Relaxed structures from a DFT study of a Si vacancy near the interface of nitrided SiO2 on the polar faces of 4H-SiC

They can include metastable forms and reference structures, such as a clean host or a free molecule. Learned potentials proposed many of the starting structures, and made any amorphous part.

A periodic cell (C83H3N13O62Si121, charge +1, net moment 1 μB), relaxed in r2SCAN:
282
Lattice="11.0972 0 0 -0.4268 11.089 0 -0.4669 -0.38 26.8402" pbc="T T T"
C 7.984 0.706 0.534
C 2.025 2.064 0.703
C 6.34 6.516 0.744
C 3.284 7.287 0.679
C 0.209 7.95 0.678
C 10.129 2.946 0.784
N 5.004 1.379 0.92
C 1.216 5.06 0.855
N 8.377 8.79 0.882
N 5.402 9.568 0.855
N 2.449 10.253 0.934
N 10.541 10.971 0.893
N 7.094 3.61 0.969
N 4.192 4.286 0.969
N 9.25 5.827 1.001
Si 7.099 10.012 1.231
Si 1.577 0.331 1.342
Si 9.727 1.143 1.287
Si 6.681 1.904 1.34
Si 5.026 7.854 1.264
Si 1.994 8.554 1.315
Si 10.045 9.293 1.281
Si 4.137 10.761 1.348
Si 3.756 2.591 1.35
Si 0.763 3.335 1.413
Si 8.777 4.138 1.419
Si 5.841 4.779 1.427
Si 2.944 5.516 1.416
Si 8.047 7.077 1.389
Si -0.157 6.25 1.452
C 1.577 0.387 3.233
C 9.685 1.146 3.193
C 6.71 1.858 3.237
C 4.989 7.773 3.188
C 1.992 8.495 3.213
C 10.122 9.246 3.227
C 7.118 10.028 3.164
C 4.138 10.734 3.243
C 3.713 2.594 3.253
C 0.745 3.339 3.285
C 8.831 4.093 3.293
C 5.855 4.829 3.297
C 2.881 5.566 3.289
C -0.118 6.291 3.305
C 7.974 7.061 3.266
Si 6.694 8.299 3.845
Si 8.822 10.505 3.814
Si 6.273 0.142 3.866
Si 3.285 0.874 3.882
Si 0.299 1.611 3.869
Si 8.406 2.358 3.878
Si 5.426 3.091 3.89
Si 2.454 3.831 3.905
Si 10.547 4.567 3.914
Si 7.555 5.332 3.913
Si 4.581 6.063 3.897
Si 1.589 6.788 3.9
Si 9.685 7.54 3.895
Si 3.706 9.008 3.854
Si 0.726 9.749 3.856
C 9.64 7.356 5.739
C 0.923 9.789 5.706
C 8.674 10.632 5.673
C 6.268 0.138 5.774
C 3.301 0.882 5.782
C 0.306 1.611 5.769
C 8.412 2.358 5.777
C 5.436 3.09 5.784
C 2.453 3.832 5.793
C 10.555 4.563 5.799
C 7.549 5.315 5.799
C 4.58 6.057 5.79
C 1.593 6.784 5.796
C 6.686 8.277 5.762
C 3.715 8.998 5.768
Si 1.584 0.384 6.413
Si 9.711 1.122 6.41
Si 6.711 1.856 6.416
Si 3.734 2.603 6.413
Si 0.748 3.335 6.41
Si 8.842 4.091 6.409
Si 5.85 4.817 6.423
Si 2.881 5.556 6.416
Si -0.107 6.3 6.427
Si 7.964 7.047 6.434
Si 4.993 7.77 6.421
Si 2.011 8.486 6.44
Si 7.114 9.975 6.422
Si 4.134 10.72 6.415
C 1.589 0.369 8.284
C 9.693 1.108 8.278
C 6.71 1.859 8.305
C 3.737 2.602 8.291
C 0.741 3.335 8.29
C 8.83 4.09 8.281
C 5.848 4.817 8.311
C 2.881 5.558 8.297
C -0.126 6.301 8.296
C 7.975 7.038 8.317
C 4.993 7.773 8.312
C 2.013 8.505 8.328
C 7.121 9.991 8.305
C 4.138 10.724 8.31
C 10.122 9.254 8.503
Si -0.107 -0.086 8.938
Si 7.989 0.627 8.94
Si 5 1.364 8.944
Si 2.042 2.082 8.898
Si 10.098 2.842 8.876
Si 7.134 3.59 8.941
Si 1.172 5.088 8.902
Si 9.271 5.803 8.942
Si 8.391 8.76 8.942
Si 4.148 4.323 8.956
Si 6.269 6.538 8.955
Si 3.294 7.271 8.968
Si 0.314 7.999 8.96
Si 5.415 9.491 8.956
Si 2.431 10.232 8.963
C 10.088 2.837 10.723
C 7.99 0.632 10.835
C 4.995 1.365 10.838
C 2.049 2.068 10.757
C 7.141 3.597 10.834
C 1.169 5.104 10.76
C 9.274 5.801 10.841
C 6.275 6.542 10.846
C 8.411 8.777 10.845
C -0.105 -0.092 10.852
C 4.149 4.327 10.863
C 3.284 7.268 10.871
C 0.287 8.011 10.876
C 5.414 9.483 10.852
C 2.425 10.228 10.871
Si 0.734 3.334 11.168
Si 1.594 0.397 11.519
Si 9.709 1.147 11.45
Si 6.701 1.873 11.453
Si 3.707 2.6 11.476
Si 8.867 4.065 11.452
Si 5.866 4.82 11.492
Si 2.847 5.539 11.506
Si -0.118 6.271 11.507
Si 7.989 7.044 11.451
Si 4.988 7.751 11.509
Si 1.991 8.495 11.504
Si 10.12 9.281 11.485
Si 7.117 10.001 11.469
Si 4.141 10.727 11.476
C 0.737 3.326 12.891
C 9.728 1.171 13.345
C 6.687 1.884 13.319
C 8 7.058 13.312
C 3.692 2.611 13.382
C 8.904 4.05 13.368
C 5.907 4.831 13.403
C 2.828 5.503 13.44
C 4.971 7.723 13.426
C 1.971 8.485 13.383
C 10.115 9.312 13.393
C 7.112 10.009 13.352
C 4.139 10.713 13.363
C 1.595 0.416 13.504
C -0.125 6.251 13.456
Si 0.36 1.838 13.917
Si 8.407 2.359 13.941
Si 2.215 3.736 13.908
Si -0.372 4.382 13.922
Si 7.664 5.331 13.941
Si 3.686 8.985 13.946
Si 6.257 0.161 13.964
Si 3.337 0.889 14.024
Si 5.425 3.129 14.007
Si 9.678 7.585 13.973
Si 6.701 8.264 13.988
Si 8.806 10.553 13.96
Si 4.554 5.963 14.071
Si 1.57 6.734 14.101
Si 0.719 9.743 14.087
C 0.738 3.298 15.213
H 6.713 8.259 15.468
O 3.642 0.97 15.646
O 8.393 2.192 15.578
O 7.955 5.455 15.552
O 3.489 8.949 15.566
O 8.556 10.74 15.592
N 6.304 0.412 15.704
O 4.555 5.683 15.708
N 9.504 7.782 15.681
N 5.38 3.106 15.764
N 0.737 9.432 15.831
N 1.639 6.801 15.874
Si 7.927 0.755 16.213
Si 5.061 1.467 16.313
H 0.723 3.272 16.302
Si 2.137 8.444 16.314
Si 8.991 6.324 16.448
Si 5.016 4.5 16.749
O 10.365 5.449 16.702
Si -0.623 8.782 16.715
Si 0.616 6.26 17.191
O 6.131 5.175 17.722
O 0.033 7.689 17.733
O 7.919 0.871 17.789
O 3.915 3.935 17.838
O 8.23 6.775 17.768
O 2.597 8.43 17.837
O 9.754 9.695 17.837
O 4.91 1.523 17.927
Si 6.878 6.353 18.538
O 1.166 5.658 18.613
O 5.96 7.679 18.695
O 0.289 0.65 18.829
Si 3.998 2.598 18.768
O 2.518 1.995 18.982
Si 10.013 10.475 19.228
Si 7.624 0.389 19.296
O 6.032 10.343 19.338
Si 2.474 8.858 19.378
O 2.084 10.427 19.39
Si 1.725 0.743 19.582
O 9.009 -0.233 19.806
Si 5.541 8.837 19.752
O 7.437 5.813 19.947
Si 0.687 6.377 20.031
O 3.953 8.774 20.011
O 10.146 6.219 20.118
O 1.435 7.837 20.103
O 7.411 1.741 20.151
O 4.636 2.826 20.224
O -0.374 9.803 20.561
Si 8.81 5.526 20.758
O 8.931 3.898 20.876
O 6.237 8.441 21.149
O 1.411 0.864 21.181
Si 7.924 2.714 21.352
O 1.197 5.645 21.39
Si 5.132 2.623 21.745
Si 0.209 10.666 21.831
O 6.554 3.384 21.924
O 5.429 1.074 22.148
O 8.579 6.151 22.222
O 7.582 10.435 22.163
O 8.664 1.839 22.504
Si 6.601 9.208 22.507
O 10.524 0.026 22.78
O 3.985 3.125 22.752
O 1.264 9.896 22.795
Si 8.972 0.327 22.999
Si 1.298 5.783 22.991
O 5.299 9.807 23.248
O 2.359 6.92 23.434
Si 5.272 0.238 23.524
Si 7.728 6.62 23.489
O 7.336 8.174 23.465
O 1.827 4.376 23.557
O 6.394 5.715 23.657
O -0.092 6.142 23.727
O 3.713 0.227 23.871
Si 3.185 3.666 24.035
Si 2.033 10.355 24.152
O 8.624 0.015 24.57
O 4.591 7.323 24.713
O 6.133 0.871 24.768
O 4.198 4.684 24.782
Si 5.297 5.863 24.821
O 8.632 6.536 24.81
Si 2.993 7.526 24.781
O 2.566 9.057 24.935
O 1.501 0.129 25.122
O 2.652 2.535 25.067
Si 10.125 6.058 25.08
O -0.056 2.161 25.197
O 8.263 2.378 25.342
Si 7.595 0.873 25.494
O 9.987 4.476 25.454
Si 1.422 1.655 25.662
Si 9.732 2.918 25.801
O 2.517 6.698 26.11
O -0.293 7.155 26.113
O 6.137 5.854 26.201
H 0.795 4.686 26.604

A periodic cell (C83H3N13O62Si121, charge -1, net moment 1 μB), relaxed in r2SCAN:
282
Lattice="11.0972 0 0 -0.4268 11.089 0 -0.4669 -0.38 26.8402" pbc="T T T"
C 7.986 0.705 0.544
C 2.03 2.066 0.709
C 3.29 7.289 0.692
C 0.212 7.952 0.685
C 10.131 2.946 0.795
C 6.343 6.519 0.757
N 5.008 1.38 0.924
C 1.218 5.062 0.861
N 8.379 8.789 0.881
N 5.403 9.566 0.859
N 2.451 10.253 0.933
N 10.545 10.975 0.888
N 7.098 3.611 0.972
N 4.197 4.287 0.971
N 9.254 5.828 1.001
Si 9.733 1.14 1.31
Si 5.029 7.855 1.288
Si 1.998 8.551 1.328
Si 10.048 9.293 1.3
Si 7.103 10.006 1.258
Si 1.579 0.33 1.358
Si 6.683 1.905 1.36
Si 3.762 2.592 1.368
Si 0.766 3.338 1.43
Si 8.78 4.142 1.44
Si 5.846 4.78 1.443
Si 2.946 5.517 1.43
Si 8.052 7.081 1.409
Si 4.139 10.759 1.367
Si -0.155 6.255 1.471
C 1.58 0.388 3.235
C 9.687 1.141 3.202
C 6.714 1.857 3.247
C 4.994 7.774 3.2
C 1.997 8.493 3.213
C 10.128 9.246 3.213
C 7.125 10.028 3.172
C 3.716 2.594 3.26
C 0.747 3.338 3.293
C 8.834 4.095 3.303
C 5.86 4.831 3.305
C 2.885 5.565 3.295
C -0.115 6.294 3.313
C 7.98 7.064 3.273
C 4.141 10.734 3.251
Si 8.835 10.491 3.85
Si 6.28 0.137 3.885
Si 3.285 0.87 3.895
Si 0.3 1.605 3.884
Si 8.413 2.355 3.897
Si 5.43 3.091 3.904
Si 2.455 3.83 3.916
Si 10.55 4.572 3.931
Si 7.562 5.339 3.932
Si 4.585 6.064 3.909
Si 1.59 6.79 3.909
Si 9.693 7.552 3.929
Si 6.703 8.3 3.863
Si 3.708 9.005 3.867
Si 0.727 9.742 3.859
C 0.927 9.789 5.693
C 8.712 10.594 5.686
C 6.263 0.135 5.785
C 3.292 0.884 5.789
C 0.301 1.609 5.776
C 8.415 2.364 5.789
C 5.433 3.092 5.792
C 2.45 3.833 5.799
C 10.558 4.565 5.809
C 7.547 5.326 5.811
C 4.58 6.059 5.796
C 1.592 6.784 5.799
C 9.655 7.406 5.753
C 6.692 8.279 5.77
C 3.72 8.996 5.775
Si 1.574 0.378 6.406
Si 9.697 1.097 6.398
Si 6.711 1.855 6.413
Si 3.731 2.602 6.412
Si 0.736 3.333 6.409
Si 8.835 4.095 6.407
Si 5.853 4.821 6.422
Si 2.876 5.561 6.416
Si -0.13 6.324 6.42
Si 7.992 7.067 6.425
Si 5.001 7.779 6.418
Si 2.007 8.496 6.431
Si 7.138 9.988 6.409
Si 4.133 10.727 6.411
C 1.583 0.364 8.283
C 9.69 1.105 8.277
C 6.707 1.859 8.308
C 3.732 2.601 8.294
C 0.738 3.333 8.294
C 8.829 4.09 8.284
C 5.846 4.818 8.314
C 2.878 5.558 8.299
C -0.129 6.302 8.297
C 7.976 7.041 8.32
C 4.992 7.773 8.314
C 2.006 8.505 8.326
C 7.123 9.991 8.305
C 4.135 10.723 8.312
C 10.116 9.251 8.459
Si -0.124 -0.123 8.916
Si 7.989 0.622 8.929
Si 4.997 1.362 8.936
Si 2.033 2.074 8.889
Si 10.093 2.835 8.867
Si 7.133 3.59 8.933
Si 4.144 4.324 8.948
Si 1.162 5.093 8.893
Si 9.268 5.809 8.931
Si 6.275 6.545 8.945
Si 0.28 8.024 8.94
Si 8.422 8.771 8.926
Si 5.421 9.493 8.944
Si 3.287 7.277 8.957
Si 2.423 10.23 8.951
C 10.086 2.837 10.722
C 7.988 0.63 10.835
C 4.992 1.363 10.838
C 2.046 2.067 10.755
C 7.138 3.595 10.834
C 1.167 5.101 10.759
C 9.271 5.801 10.842
C 6.272 6.541 10.847
C 8.399 8.774 10.848
C -0.107 -0.088 10.851
C 4.147 4.325 10.862
C 3.281 7.267 10.87
C 0.288 8.006 10.876
C 5.41 9.483 10.851
C 2.42 10.226 10.871
Si 0.732 3.331 11.157
Si 9.711 1.142 11.438
Si 6.701 1.869 11.442
Si 8.866 4.065 11.439
Si 7.987 7.048 11.442
Si 1.586 0.393 11.503
Si 3.704 2.597 11.464
Si 5.865 4.82 11.48
Si 2.844 5.538 11.492
Si -0.119 6.275 11.492
Si 4.986 7.75 11.495
Si 1.983 8.491 11.493
Si 10.116 9.278 11.46
Si 7.118 9.995 11.458
Si 4.137 10.723 11.464
C 0.734 3.325 12.885
C 9.723 1.17 13.345
C 6.683 1.882 13.317
C 7.997 7.054 13.314
C 3.689 2.608 13.38
C 8.9 4.049 13.366
C 5.904 4.83 13.401
C 2.825 5.501 13.438
C 4.968 7.722 13.424
C 1.97 8.485 13.385
C 10.112 9.31 13.39
C 7.108 10.009 13.352
C 4.135 10.711 13.361
C 1.592 0.415 13.505
C -0.129 6.249 13.456
Si 0.357 1.835 13.907
Si 8.406 2.357 13.931
Si 2.213 3.734 13.898
Si -0.375 4.381 13.908
Si 7.662 5.329 13.933
Si 3.685 8.983 13.938
Si 8.805 10.551 13.949
Si 6.254 0.158 13.951
Si 3.332 0.886 14.015
Si 5.422 3.126 13.992
Si 9.677 7.583 13.96
Si 6.699 8.263 13.979
Si 4.552 5.963 14.059
Si 1.566 6.731 14.088
Si 0.715 9.743 14.074
C 0.735 3.298 15.207
H 6.71 8.256 15.462
O 3.638 0.969 15.645
O 8.386 2.193 15.576
O 7.95 5.449 15.554
O 3.492 8.944 15.567
O 8.556 10.737 15.592
N 6.3 0.408 15.701
O 4.554 5.685 15.707
N 9.507 7.776 15.679
N 5.377 3.104 15.76
N 0.736 9.432 15.831
N 1.633 6.798 15.874
Si 7.924 0.753 16.197
Si 5.059 1.465 16.299
H 0.719 3.274 16.296
Si 2.134 8.442 16.299
Si 8.987 6.321 16.438
Si 5.012 4.496 16.734
O 10.356 5.446 16.72
Si -0.622 8.777 16.706
Si 0.611 6.261 17.185
O 6.122 5.17 17.725
O 0.029 7.688 17.738
O 7.92 0.868 17.78
O 3.914 3.935 17.837
O 8.225 6.774 17.764
O 2.591 8.43 17.831
O 9.756 9.689 17.838
O 4.907 1.518 17.92
Si 6.874 6.349 18.528
O 1.162 5.66 18.614
O 5.956 7.677 18.696
O 0.282 0.652 18.829
Si 3.997 2.593 18.755
O 2.514 1.994 18.974
Si 10.009 10.473 19.223
Si 7.622 0.388 19.282
O 6.029 10.342 19.333
Si 2.468 8.858 19.366
O 2.077 10.428 19.388
Si 1.72 0.745 19.575
Si 5.536 8.838 19.747
O 9.004 -0.236 19.8
O 7.431 5.812 19.942
Si 0.681 6.38 20.027
O 3.947 8.778 20.003
O 7.408 1.739 20.141
O 10.138 6.221 20.118
O 1.431 7.841 20.102
O 4.627 2.812 20.22
O -0.378 9.811 20.563
Si 8.803 5.525 20.755
O 8.925 3.895 20.868
O 6.228 8.446 21.148
O 1.407 0.872 21.174
Si 7.916 2.712 21.345
O 1.187 5.653 21.39
Si 5.125 2.618 21.741
Si 0.205 10.677 21.832
O 6.545 3.388 21.907
O 5.438 1.075 22.151
O 8.571 6.144 22.219
O 7.592 10.426 22.16
O 8.65 1.836 22.497
Si 6.603 9.206 22.508
O 3.978 3.121 22.745
O 10.519 0.042 22.776
O 1.262 9.909 22.792
Si 8.964 0.328 23.007
Si 1.287 5.786 22.995
O 5.306 9.812 23.249
O 2.339 6.928 23.435
Si 5.279 0.243 23.533
O 1.829 4.377 23.542
Si 7.729 6.61 23.497
O 7.335 8.164 23.456
O 6.398 5.702 23.662
O -0.106 6.129 23.726
O 3.717 0.231 23.858
Si 3.181 3.664 24.034
Si 2.035 10.362 24.154
O 8.613 0.008 24.569
O 4.589 7.319 24.661
O 6.14 0.874 24.77
O 4.2 4.681 24.768
Si 5.295 5.865 24.825
O 8.635 6.535 24.809
Si 2.994 7.526 24.782
O 2.577 9.062 24.919
O 1.502 0.137 25.114
O 2.646 2.533 25.056
Si 10.126 6.052 25.098
O -0.055 2.16 25.201
O 8.272 2.366 25.34
O 9.982 4.468 25.447
Si 7.598 0.867 25.521
Si 1.421 1.656 25.682
Si 9.734 2.913 25.823
O 2.541 6.7 26.108
O -0.284 7.149 26.11
O 6.122 5.874 26.201
H 0.799 4.686 26.611

A periodic cell (C83H3N13O62Si121, net moment 2 μB), relaxed in r2SCAN:
282
Lattice="11.0972 0 0 -0.4268 11.089 0 -0.4669 -0.38 26.8402" pbc="T T T"
C 7.986 0.703 0.54
C 2.028 2.062 0.706
C 6.34 6.514 0.747
C 3.288 7.286 0.685
C 0.211 7.948 0.678
C 10.131 2.942 0.79
N 5.007 1.377 0.923
C 1.218 5.057 0.855
N 8.377 8.787 0.879
N 5.403 9.565 0.858
N 2.451 10.251 0.934
N 10.544 10.97 0.89
N 7.096 3.607 0.971
N 4.195 4.284 0.969
N 9.251 5.824 0.999
Si 7.101 10.006 1.244
Si 1.579 0.328 1.35
Si 9.731 1.138 1.299
Si 5.027 7.851 1.275
Si 1.997 8.549 1.32
Si 10.048 9.289 1.284
Si 6.682 1.902 1.351
Si 3.759 2.589 1.359
Si 0.766 3.333 1.421
Si 8.778 4.136 1.429
Si 5.843 4.777 1.433
Si 2.946 5.514 1.422
Si 8.047 7.075 1.393
Si 4.139 10.757 1.358
Si -0.155 6.248 1.455
C 1.579 0.386 3.233
C 9.687 1.138 3.2
C 6.712 1.855 3.243
C 4.992 7.772 3.194
C 1.994 8.493 3.212
C 10.127 9.241 3.215
C 7.125 10.025 3.17
C 4.141 10.732 3.248
C 3.714 2.592 3.256
C 0.747 3.336 3.289
C 8.833 4.09 3.298
C 5.856 4.827 3.3
C 2.883 5.563 3.291
C -0.115 6.288 3.303
C 7.974 7.058 3.263
Si 8.836 10.489 3.824
Si 6.278 0.137 3.875
Si 3.286 0.87 3.888
Si 0.302 1.606 3.877
Si 8.411 2.352 3.887
Si 5.428 3.088 3.897
Si 2.455 3.829 3.91
Si 10.549 4.566 3.919
Si 7.557 5.331 3.919
Si 4.583 6.062 3.902
Si 1.59 6.788 3.901
Si 9.687 7.538 3.89
Si 6.698 8.296 3.852
Si 3.707 9.004 3.859
Si 0.729 9.744 3.855
C 9.636 7.365 5.726
C 0.909 9.792 5.697
C 8.714 10.593 5.687
C 6.273 0.133 5.781
C 3.297 0.883 5.786
C 0.306 1.613 5.774
C 8.417 2.353 5.784
C 5.436 3.09 5.789
C 2.452 3.834 5.796
C 10.555 4.567 5.802
C 7.549 5.318 5.803
C 4.58 6.059 5.793
C 1.592 6.786 5.795
C 6.686 8.276 5.766
C 3.714 8.998 5.772
Si 1.579 0.384 6.406
Si 9.712 1.113 6.407
Si 6.712 1.855 6.415
Si 3.733 2.603 6.412
Si 0.742 3.337 6.409
Si 8.837 4.09 6.407
Si 5.849 4.819 6.421
Si 2.878 5.56 6.415
Si -0.114 6.309 6.421
Si 7.963 7.053 6.428
Si 4.991 7.776 6.418
Si 2.004 8.497 6.431
Si 7.122 9.976 6.419
Si 4.135 10.725 6.411
C 1.585 0.369 8.284
C 9.693 1.109 8.281
C 6.709 1.861 8.307
C 3.735 2.604 8.292
C 0.739 3.338 8.292
C 8.829 4.092 8.282
C 5.847 4.82 8.312
C 2.879 5.561 8.297
C -0.13 6.308 8.295
C 7.976 7.044 8.318
C 4.992 7.776 8.313
C 2.007 8.509 8.326
C 7.122 9.992 8.307
C 4.136 10.726 8.311
C 10.115 9.263 8.538
Si -0.112 -0.086 8.947
Si 7.988 0.628 8.937
Si 4.998 1.365 8.941
Si 2.037 2.082 8.894
Si 10.095 2.844 8.873
Si 7.132 3.593 8.938
Si 1.166 5.094 8.897
Si 9.268 5.809 8.937
Si 4.145 4.326 8.952
Si 6.269 6.544 8.95
Si 3.289 7.277 8.962
Si 0.305 8.01 8.963
Si 8.392 8.767 8.951
Si 5.414 9.494 8.951
Si 2.427 10.235 8.958
C 10.086 2.84 10.723
C 7.989 0.634 10.838
C 4.993 1.367 10.838
C 2.046 2.071 10.756
C 7.139 3.598 10.835
C 1.166 5.106 10.76
C 9.272 5.804 10.842
C 6.274 6.544 10.847
C -0.106 -0.084 10.863
C 4.147 4.329 10.863
C 3.281 7.271 10.87
C 0.287 8.012 10.883
C 8.403 8.778 10.856
C 5.411 9.486 10.853
C 2.422 10.23 10.873
Si 0.733 3.335 11.164
Si 6.7 1.874 11.449
Si 8.865 4.067 11.447
Si 1.592 0.399 11.517
Si 9.708 1.15 11.451
Si 3.706 2.601 11.47
Si 5.865 4.822 11.487
Si 2.846 5.541 11.499
Si -0.119 6.274 11.503
Si 7.987 7.046 11.451
Si 4.986 7.753 11.502
Si 1.988 8.496 11.502
Si 10.118 9.283 11.481
Si 7.115 10.002 11.469
Si 4.139 10.728 11.471
C 0.734 3.329 12.889
C 9.724 1.175 13.35
C 6.684 1.886 13.319
C 7.997 7.059 13.316
C 3.689 2.612 13.382
C 8.901 4.053 13.368
C 5.904 4.833 13.403
C 2.825 5.505 13.438
C 4.969 7.725 13.426
C 1.97 8.488 13.386
C 10.113 9.315 13.397
C 7.109 10.012 13.356
C 4.137 10.715 13.364
C 1.594 0.419 13.508
C -0.128 6.253 13.458
Si 0.358 1.84 13.914
Si 8.405 2.362 13.939
Si 2.214 3.737 13.903
Si -0.374 4.384 13.916
Si 7.662 5.332 13.939
Si 3.686 8.986 13.943
Si 6.255 0.163 13.959
Si 3.335 0.89 14.021
Si 5.423 3.13 14
Si 9.677 7.586 13.97
Si 6.699 8.266 13.986
Si 8.805 10.556 13.958
Si 4.552 5.966 14.065
Si 1.568 6.735 14.095
Si 0.718 9.746 14.084
C 0.736 3.302 15.211
H 6.709 8.259 15.467
O 3.639 0.972 15.647
O 8.387 2.196 15.58
O 7.951 5.454 15.555
O 3.491 8.948 15.568
O 8.555 10.742 15.595
N 6.301 0.413 15.704
O 4.553 5.686 15.707
N 9.505 7.781 15.682
N 5.377 3.107 15.762
N 0.738 9.433 15.834
N 1.635 6.801 15.875
Si 7.924 0.758 16.207
Si 5.059 1.469 16.307
H 0.722 3.277 16.3
Si 2.136 8.443 16.308
Si 8.987 6.325 16.445
Si 5.012 4.5 16.742
O 10.359 5.449 16.713
Si -0.622 8.781 16.712
Si 0.613 6.261 17.188
O 6.125 5.174 17.724
O 0.031 7.689 17.737
O 7.918 0.871 17.787
O 3.913 3.936 17.838
O 8.225 6.777 17.767
O 2.596 8.425 17.835
O 9.756 9.694 17.839
O 4.908 1.522 17.924
Si 6.874 6.351 18.534
O 1.164 5.659 18.613
O 5.954 7.677 18.698
O 0.282 0.655 18.834
Si 3.997 2.596 18.762
O 2.515 1.994 18.979
Si 10.009 10.475 19.227
Si 7.621 0.387 19.29
O 6.028 10.342 19.336
Si 2.469 8.857 19.372
O 2.076 10.426 19.383
Si 1.722 0.744 19.579
O 9.004 -0.237 19.804
Si 5.536 8.838 19.751
O 7.433 5.81 19.944
Si 0.683 6.378 20.029
O 3.947 8.779 20.01
O 7.408 1.738 20.148
O 10.142 6.218 20.117
O 1.432 7.838 20.103
O 4.631 2.819 20.222
O -0.377 9.807 20.563
Si 8.805 5.523 20.756
O 8.927 3.895 20.873
O 6.231 8.443 21.15
O 1.413 0.866 21.18
Si 7.919 2.712 21.351
O 1.192 5.646 21.388
Si 5.128 2.618 21.744
Si 0.208 10.67 21.832
O 6.548 3.384 21.917
O 5.433 1.072 22.15
O 8.575 6.147 22.22
O 7.589 10.428 22.163
O 8.656 1.836 22.502
Si 6.603 9.205 22.509
O 3.979 3.119 22.747
O 10.523 0.035 22.779
O 1.263 9.9 22.794
Si 8.968 0.326 23.004
Si 1.291 5.781 22.991
O 5.303 9.808 23.251
O 2.347 6.921 23.434
Si 5.276 0.238 23.529
O 1.826 4.373 23.549
Si 7.727 6.612 23.492
O 7.335 8.166 23.462
O 6.395 5.706 23.657
O -0.102 6.131 23.723
O 3.715 0.226 23.866
Si 3.181 3.662 24.033
Si 2.034 10.355 24.154
O 8.619 0.01 24.571
O 4.59 7.319 24.683
O 6.136 0.871 24.77
O 4.197 4.68 24.772
Si 5.294 5.861 24.82
O 8.632 6.529 24.809
Si 2.992 7.522 24.781
O 2.571 9.056 24.927
O 1.502 0.129 25.119
O 2.648 2.531 25.061
Si 10.125 6.05 25.086
O -0.056 2.156 25.199
O 8.267 2.369 25.342
Si 7.597 0.868 25.508
O 9.986 4.468 25.45
Si 1.422 1.652 25.672
Si 9.733 2.911 25.812
O 2.531 6.695 26.108
O -0.287 7.147 26.107
O 6.127 5.859 26.198
H 0.8 4.68 26.605
